DFT results

At the r2SCAN level, N diffusion along the Σ9 (221)[1-10] symmetric tilt grain boundary in bcc Mo (remark: this method missed its lab check) shows an E_seg relative to the most stable bulk Mo site (negative = bound) of -2.38 eV.